Calculated properties

DFT (r2SCAN) gives Au at the Pt position (site 2 of 2) in D0a NbPt₃ (site fraction 1/24) a substitution energy of 0.82 eV.
DFT (r2SCAN) gives Hf at the Y position in YSc₂Al in No. 123 (site fraction 1/8) a substitution energy of 0.08 eV.
DFT (r2SCAN) predicts that Bi substituting for Nb (site 5 of 5) in Nb5CrCN5 in Pm (1 in 10) (remark: not the ground state) has a substitution energy of 6.49 eV.
SG4 gives P at the Te position (site 2 of 5) in SnGe₇Se₃Te₅ in No. 6 (site fraction 1/10) (remark: doubtful: it includes the strain energy of another functional's geometry) a substitution energy of 0.32 eV.
DFT (LDA) predicts that I at the Se position (site 1 of 2) in Mo₂S₃Se in No. 160 (site fraction 1/6) (remark: doubtful: it includes the strain energy of another functional's geometry) has a substitution energy of 1.51 eV.
DFT-PBEsol gives Cr at the Ge position in Hf₂Ge in No. 140 (site fraction 1/8) a substitution energy of 3.23 eV.
MACE-MPA-0+D3(BJ) (machine-learned potential) predicts that Sb at the S position (next to 1 As and 3 Bi) in Bi₃AsS₆ in No. 36 (site fraction 1/24) has a substitution energy of 1.49 eV.
DFT (r2SCAN) gives Pt at the Pd position (next to 2 Au and 10 Pd) in Pd₇Au in No. 225 (site fraction 1/28) a substitution energy of 0.01 eV.